r2SCAN run on Ta₃NbN₄O₄ (space group #8), biaxial ε∥ = +3%, (001) plane finished: longest distance from Ta to its first shell of neighbours = 2.487 Å, strain normal to the (001) plane = -1.558 %
PBEsol run on ordered Nb₀.₅Ta₀.₅Si (space group #25) finished: longest distance from Ta to its first shell of neighbours = 3.237 Å
LDA run on HfTa₂C₃ (space group #71), biaxial ε∥ = -1.5%, (001) plane finished: longest distance from Ta to its first shell of neighbours = 2.215 Å, strain normal to the (001) plane = 0.875 %
PBE run on TiTaGe4 (space group F222) finished: longest distance from Ta to its first shell of neighbours = 2.914 Å
PBEsol run on Ta₂NbN₃ (space group #8), biaxial ε∥ = +1%, (001) plane finished: longest distance from Ta to its first shell of neighbours = 2.242 Å, strain normal to the (001) plane = -0.558 %
PBEsol run on Ta₂O₅ (space group #59), +0.75% strain applied along the [010] axis finished: longest distance from Ta to its first shell of neighbours = 2.210 Å, mean transverse strain = -0.216 %
r2SCAN run on ordered Ta₀.₁₂₅Nb₀.₈₇₅N (space group #25) finished: longest distance from Ta to its first shell of neighbours = 2.203 Å
r2SCAN run on TaVWN₃ (space group #38) finished: longest distance from Ta to its first shell of neighbours = 2.193 Å
PBEsol run on Mg₂ScTa (space group #25), biaxial ε∥ = +2%, (001) plane finished: longest distance from Ta to its first shell of neighbours = 3.190 Å, strain normal to the (001) plane = -1.739 %
PBE run on Ta₆O₁₃ (space group #12), biaxial ε∥ = +1.6%, (001) plane finished: longest distance from Ta to its first shell of neighbours = 2.183 Å, strain normal to the (001) plane = -0.776 %
PBE run on orthorhombic TaNi₃, +1.5% strain applied along the [001] axis finished: longest distance from Ta to its first shell of neighbours = 2.671 Å, mean transverse strain = -0.454 %
PBE run on Ta₆CAsN₄ (space group #6), +1% strain applied along the [100] axis finished: longest distance from Ta to its first shell of neighbours = 2.494 Å, mean transverse strain = -0.305 %
r2SCAN+rVV10 run on PdTaNbSe₆ (space group #8), biaxial ε∥ = +0.75%, (001) plane finished: longest distance from Ta to its first shell of neighbours = 2.729 Å, strain normal to the (001) plane = -0.236 %
PBE run on TaNbO₅ (space group #6), biaxial ε∥ = -1.2%, (010) plane finished: longest distance from Ta to its first shell of neighbours = 2.173 Å, strain normal to the (010) plane = 0.196 %
PBEsol run on TaMo₅N₆ (space group #12), at a pressure of 4 GPa finished: longest distance from Ta to its first shell of neighbours = 2.169 Å, change in volume = -1.045 %
PBE run on ordered Ta₀.₅Nb₀.₅N (space group #6), biaxial ε∥ = +2%, (001) plane finished: longest distance from Ta to its first shell of neighbours = 2.276 Å, strain normal to the (001) plane = -1.065 %
r2SCAN run on Ta₃Ge₄Si₂ (space group #21), +2% strain applied along the [001] axis finished: longest distance from Ta to its first shell of neighbours = 2.888 Å, mean transverse strain = -0.369 %
PBE run on ordered Ta₀.₂₅Nb₀.₇₅Bi (space group #25), at a pressure of 1.5 GPa finished: longest distance from Ta to its first shell of neighbours = 2.885 Å, change in volume = -1.319 %
r2SCAN run on Ti₂TaVSi₄ (space group #47), +1.5% strain applied along the [010] axis finished: longest distance from Ta to its first shell of neighbours = 2.930 Å, mean transverse strain = -0.300 %
PBE run on Pb₂BiTaO₆ (space group #38), biaxial ε∥ = +0.8%, (001) plane finished: longest distance from Ta to its first shell of neighbours = 1.936 Å, strain normal to the (001) plane = -1.625 %
r2SCAN run on Ta₂W₃Ge₂Si₈ (space group #42) finished: longest distance from Ta to its first shell of neighbours = 2.688 Å
PBEsol run on Ta2Nb2Si3Ge (space group Pm), -1.5% biaxial strain in the (001) plane finished: longest distance from Ta to its first shell of neighbours = 3.180 Å, strain normal to the (001) plane = 1.635 %
PBEsol run on Ta₂CrC₃ (space group #71), biaxial ε∥ = +1%, (001) plane finished: longest distance from Ta to its first shell of neighbours = 2.226 Å, strain normal to the (001) plane = -0.717 %
PBE run on TaNb2VO10 (space group Pm), +1.2% uniaxial strain along [010] finished: longest distance from Ta to its first shell of neighbours = 2.227 Å, mean transverse strain = -0.364 %
r2SCAN run on HfTi₂TaSi₈ (space group #6), at a pressure of 8 GPa finished: longest distance from Ta to its first shell of neighbours = 2.771 Å, change in volume = -5.056 %
PBEsol run on YScTa₂O₈ (space group #3), +1% strain applied along the [010] axis finished: longest distance from Ta to its first shell of neighbours = 2.178 Å, mean transverse strain = -0.217 %
r2SCAN run on TaV2CN2 (space group Amm2) finished: longest distance from Ta to its first shell of neighbours = 2.192 Å
r2SCAN run on LaPb2TaO6 (space group C2/m), +1.2% biaxial strain in the (001) plane finished: longest distance from Ta to its first shell of neighbours = 2.025 Å, strain normal to the (001) plane = -1.846 %
PBE run on TaNbAsP (space group Imm2), +1.6% biaxial strain in the (001) plane finished: longest distance from Ta to its first shell of neighbours = 2.638 Å, strain normal to the (001) plane = -1.453 %
PBEsol run on TaRuRhCo (space group #47), -3% strain applied along the [010] axis finished: longest distance from Ta to its first shell of neighbours = 2.699 Å, mean transverse strain = 1.103 %
PBEsol run on VTaO₄ (space group #65), at a pressure of 10 GPa finished: longest distance from Ta to its first shell of neighbours = 1.985 Å, change in volume = -3.957 %
r2SCAN run on Ba₂Ta₂O₇ (space group #74), biaxial ε∥ = +0.75%, (010) plane finished: longest distance from Ta to its first shell of neighbours = 2.042 Å, strain normal to the (010) plane = -0.691 %